Simulation summary

1. L12 TiZn3: r2SCAN meta-GGA bulk modulus 112 GPa
2. Ag5 Cl5 Hg4 P8 (C2/m, No. 12): r2SCAN meta-GGA bulk modulus 59 GPa